First-principles data

According to r2SCAN+rVV10, monoclinic K3TlPu2Se6 in C2/m has an effective density of valence states at 300 K of 1.4e+20 per cm³, a distance to the next valence band of its spin of 0.33 eV and a distance to the valence top of the other spin of 0.05 eV.
At the r²SCAN level, orthorhombic Zr6AgIn5 in Cmmm shows a states at the Fermi level of 0.71 per eV per atom.
According to r²SCAN, half-Heusler VRuSb in F-43m has a distance to the next valence band of 0.00 eV.
At the r²SCAN level, tetragonal TiTa2Si2 in P4/mbm shows a formation energy of -0.73 eV per atom.
At the r2SCAN+rVV10 level, orthorhombic MgZn2Br6·6H2O in Immm shows a formation energy of -1.17 eV per atom.
At the r²SCAN level, tetragonal ScHf2Ni2 in P4/mbm shows a formation energy of -0.35 eV per atom.
At the HSE06 level, Mn3(SeO3)4 in P-1 shows a sizes of the largest moments within atomic spheres (Mn) of 4.20 μB.
At the r2SCAN+rVV10 level, cubic Na6SrBr8 in Fm-3m shows a mean Bader charge (Na) of 0.88 e, a mean Bader charge (Sr) of 1.55 e and a mean Bader charge (Br) of -0.85 e.